an O vacancy with added H near the interface of amorphous HfO2 on amorphous InGa3Zn2O8, 1.4 Å into the amorphous InGa3Zn2O8 from interface 1
functional: DFT-r2SCAN
remark: one site in one model; one charge is only metastable; the passivant doesn't stay bonded at the defect; includes a wider rearrangement of the stack; its depth differs with its charge; the same calculation in HSE06 missed its lab check
+3/+2 trap level above the valence band edge of amorphous InGa3Zn2O8: 3.16 eV